DFT-HSE06 predicts that BaAsS₃ in Pna2₁ has a theoretical band gap of 0.00 eV.
DFT-HSE06 predicts that intermetallic NbFe₄Rh in F4̄3m has a theoretical band gap of 0.00 eV.
DFT-HSE06 gives delta′-dititanium nitride in I4₁/amd a theoretical band gap of 0.00 eV.
DFT-HSE06 gives LaNpO₂I₂ in P4mm a theoretical band gap of 3.05 eV.
r²SCAN+U gives Ba₃NpTi₂O₉ (barium neptunium titanium oxide) in P3̄m1 a theoretical band gap of 1.67 eV.
DFT-HSE06 gives TlMnSnCl₅ (thallium manganese tin chloride) in C2/c a theoretical band gap of 3.77 eV.
DFT-HSE06 gives Li₂VO₂F₂ in Cm a theoretical band gap of 2.72 eV.
DFT-HSE06 gives CeMnI₆ (cerium manganese iodide) in P3̄1m a theoretical band gap of 1.50 eV.
r²SCAN+rVV10 gives BC₂₀BrF₁₄ in P1̄ a theoretical band gap of 1.99 eV.
r²SCAN+U predicts that TlCaUBr6 in P-31c has a theoretical band gap of 2.39 eV.
DFT-HSE06 predicts that CaY₂Te₄ (calcium yttrium telluride) in Cmcm has a theoretical band gap of 1.00 eV.
DFT-HSE06 gives KDyS₂ (potassium dysprosium sulfide) in R3̄m (remark: 4f levels left out) a theoretical band gap of 3.21 eV.
DFT-HSE06 gives Ni₂ZrGe (nickel zirconium germanide) in P6₃/mmc a theoretical band gap of 0.00 eV.
DFT-HSE06 predicts that CsScCl₄ (cesium scandium chloride) in Pbcn has a theoretical band gap of 5.61 eV.
r²SCAN+U predicts that K₄NaPu₃O₁₂ (potassium sodium plutonium oxide) in C2/m has a theoretical band gap of 0.93 eV.
DFT-HSE06 predicts that La₄Ge₃ (lanthanum germanide) in I4̄3d has a theoretical band gap of 0.00 eV.
DFT-HSE06 predicts that KEuCr₂O₈ (potassium europium chromium oxide) in C2/m has a theoretical band gap of 3.32 eV.
DFT-HSE06 predicts that NaPaBr₄ (sodium protactinium bromide) in C2/m has a theoretical band gap of 1.10 eV.
DFT-HSE06 predicts that Rb₃RuF₆ (rubidium ruthenium fluoride) in P1̄ has a theoretical band gap of 2.74 eV.
DFT-HSE06 predicts that AgPd₂AuO₄ (silver palladium gold oxide) in P2/m has a theoretical band gap of 0.59 eV.
DFT-HSE06 gives CaMgGeO₄ in Pnma a theoretical band gap of 5.56 eV.
r²SCAN+rVV10 gives C12H16O6 in P-1 a theoretical band gap of 5.27 eV.
r²SCAN+U gives Fe₃Cm(BO₃)₄ in R32 a theoretical band gap of 2.65 eV.
DFT-HSE06 predicts that EuGeSbO₆ in P312 has a theoretical band gap of 3.32 eV.